Computed values

polar orthorhombic (space group No. 29) Hf0.5Zr0.5O2 with Mg on 3.12% of cation sites, compensating V_O on 1.56% and uncompensated V_O on 1.56% of O sites, no applied stress, one quasirandom Zr16Hf15MgO62 supercell, single-domain homogeneous reversal by way of the T phase (P4_2/nmc) by GGA-PBEsol (remark: not checked against measurements) -> energy barrier to polarisation reversal, ΔE_b 49.9 meV per formula unit, E_reversed − E_initial (dopants fixed in place) 12.5 meV per formula unit, half the switched polarization along c 50.7 μC cm⁻²
cubic diamond (carbon), C interstitial complexed with an interstitial H atom (C_i–H_i), M_tot = 0 μ_B at q = +1, M_tot = 1 μ_B at q = 0 by DD-r2SCAN -> (+/0) level relative to the valence band maximum 1.10 eV, (+/0) level's depth below the conduction band minimum 4.49 eV
interstitial C near the interface between nitrided SiO2 and the (11-20) face of 4H-SiC, 2.3 Å into the 4H-SiC from interface 2, bonded to 1 C + 1 N + 1 Si at charge +2, bonded to 4 Si at charge -1 by HSE (remark: one site in one model; the defect moves or rebonds away from this site; its depth differs with its charge; this method missed its lab check) -> effective U for charge state +1 1.33 eV, effective U for charge state 0 1.96 eV
a-GaZnO (Ga:Zn = 1:5), Zn atom (bonded to 3 O and 1 H; to 4 O without the defect; 1.79 Å from the defect) at an O vacancy holding one H (charge +1; as H on metal; the missing O was bonded to 5 Zn; nearest metals Zn at 1.9 Å, Zn at 2.3 Å, Zn at 2.3 Å, Zn at 2.4 Å and Zn at 2.7 Å) by r²SCAN (remark: not checked against measurements; a learned potential made the glass; without the cell's charged background, about 0.2 eV higher per unit of positive charge; with the core hole its sign may differ) -> initial-state contribution to the Zn 1s binding energy shift from the average over Zn atoms in the defect-free film 0.46 eV, initial-state chemical shift of the Zn 1s XPS binding energy from the same atom's defect-free value -0.07 eV
zinc-blende InP (F-43m), B on In's site next to interstitial H, charge +1, C3v symmetry, local vibrational mode: the 9th highest of 10, mostly of atoms other than the defect's H and B, in a phonon gap by r²SCAN (remark: its lab check passed, but had no case like this) -> change in harmonic wavenumber upon deuteration at the defect's H site -2.3 cm⁻¹, harmonic isotopic frequency ratio ω_H/ω_D (D substituted for the H atom of the defect) 1.010
bare Al(111), surface Al atom (bonded to 7 Al, and to Cl and Ti of the adsorbate; 0.2 Å above the adsorbate-free surface's top heavy atom) beside the adsorbed product of the step TiCl4 → TiCl3* + Cl*, coverage 0.91 per nm² by r2SCAN+rVV10 (remark: the product may have lower forms) -> shortest Al–Al bond length 2.79 angstrom, longest Al–Al bond 3.00 angstrom, Al–Cl bond length to the adsorbate 2.55 angstrom, Al–Ti bond length to the adsorbate 3.02 angstrom
the transition state in the aqueous cleavage of the Si-H bond of Si(SiH3)3-H (a cluster model of silicon) by HF, no further explicit waters, etchant at 1 mol/L, direct path with no adduct; at this point: Si-F forms, Si-H breaks and H transfer by B3LYP-D4/C-PCM -> silicon–hydrogen separation along the bond to the leaving group 1.730 angstrom, magnitude of the imaginary vibrational frequency 745 cm⁻¹, Si-F distance (forming bond) 2.169 angstrom, ∠(forming bond, bond to LG) 69 °
a Si dangling bond (backed by two Si and one Ge) with added F near the interface of SiO2 on Si0.5Ge0.5(001) strained to Si, 0.8 Å into the Si0.5Ge0.5 from interface 2 by HSE (remark: one site in one model; the site was built around H, so may be tight; a lower structure may be missing; not checked against measurements) -> E_b (>0 bound) vs. interstitial F at 8.4 Å in Si0.5Ge0.5, E_F = E_VBM(Si0.5Ge0.5) 2.65 eV, F trapping energy relative to the F interstitial 8.4 Å into Si0.5Ge0.5 (positive = bound), E_F at the gap center of Si0.5Ge0.5 3.00 eV, energy gained by moving F from an interstitial site 8.4 Å into Si0.5Ge0.5 to the bound site, E_F at the conduction-band edge of Si0.5Ge0.5 2.31 eV
bare (-111) surface of monoclinic HfO2, C atom (bonded to 3 H and N; C-N 1.45 Å; one of 7 alike) of intact adsorbed Zr(NMe2)4, θ = 0.76 nm⁻² by r2SCAN+rVV10 -> shortest C–H bond 1.09 angstrom, largest bonded C–H distance 1.10 angstrom, height above the topmost non-hydrogen atom of the adsorbate-free surface 4.1 angstrom
an interstitial H2 molecule in amorphous InGaZnO4 (cooled at 3 K/ps), mean over sites beside voids by HISS + transition-state theory with r2SCAN prefactors (remark: a learned potential made the glass; not checked against measurements) -> decimal logarithm of the lowest-barrier H2 hopping rate per second at 100 °C, charge 0 0.1
OH⁻ attack on a GeH2(SiH3)-SiH3 cluster representing SiGe with Ge–Si bond rupture in aqueous medium, etchant at 1 mol/L, no additional explicit waters, direct adduct-free path by ωB97M-V/C-PCM//B3LYP-D4 (remark: this method missed its lab check; the change with temperature is unreliable; with so few waters the barrier may be far off; ωB97M-V's barriers for Ge and SiGe are far above those from measured etch rates) -> log₁₀(k_TST/s⁻¹) per bond (80 °C, [etchant] = 1 M) 4.1
amorphous In-Ga-Zn-O (In:Ga:Zn = 1:3:6), O atom (of those within 4 Å) whose 1s level changes most at interstitial H (charge -1) by r2SCAN ΔSCF (remark: not checked against measurements; a learned potential made the glass; without the cell's charged background, about 0.2 eV higher per unit of positive charge; some sites include a lasting rearrangement of the glass; most sites probably have a lower form) -> O 1s core-level shift (CLS) averaged over the 3 sites with 1 In, 1 Ga and 1 Zn as bonded neighbours, referenced to the mean O binding energy in the defect-free film -0.46 eV, average O 1s chemical shift for oxygen bonded to 4 Zn (3 sites, relative to the mean oxygen binding energy in the defect-free film) -0.65 eV
amorphous In-Ga-Zn-O (In:Ga:Zn = 5:1:6), Ga atom (bonded to 4 O; 2.95 Å from the defect) at interstitial H (charge -1; as a hydroxyl; nearest metals Zn at 2.3 Å, Zn at 2.4 Å, Zn at 2.5 Å, In at 2.9 Å and Zn at 2.9 Å) by r²SCAN (remark: such values missed their lab check; a learned potential made the glass; it may ionize in a larger cell; metals trap two of the electrons, and in HSE06 such forms are almost never as stable as charge +1; includes a lasting rearrangement of the glass) -> ⁷¹Ga NMR quadrupolar coupling parameter C_Q -8.6 MHz, η_Q 0.74
surface obtained by adding 2.8 N atoms per nm² to bare Cu(110), recoil ejection of N from the surface, N knocked outward at 0° to the surface normal, starting 0.02 Å below the highest atom, 4 N-Cu bonds to the substrate, 0.72 nm² supercell at 0 K by r²SCAN (remark: this method missed its lab check on differences between elements' cohesive energies) -> rigid dissociation energy for loss of neutral N (no atoms relaxed) 4.71 eV
wurtzite ZnO (P63mc), S on O's site next to a vacancy of Zn, charge +1, spin 1/2, about C1 symmetry, nucleus: Zn with 3 O at 1.92 to 1.93 Å and 1 S at 2.69 Å, 2.69 Å from the atom with the most spin by r2SCAN on HSE06 geometries (remark: the isotropic part lacks core polarization) -> isotropic part of the zinc-67 hyperfine coupling 7.62 MHz, ⁶⁷Zn dipolar hyperfine coupling T (A∥ = a_iso + 2T) 4.26 MHz
amorphous In-Ga-Zn-O (In:Ga:Zn = 1:1:2), O atom (bonded to 2 In and 2 Zn; 2.84 Å from the defect) at interstitial H (charge -1; as H on metal; nearest metals Ga at 1.7 Å, Zn at 2.2 Å, In at 2.2 Å, Zn at 2.8 Å and In at 3.1 Å) by r²SCAN (remark: such values missed their lab check; a learned potential made the glass; usually not the lowest form at this charge; the sign means little, as η is near 1) -> C_Q (e²qQ/h) of ¹⁷O 0.99 MHz, η_Q 0.99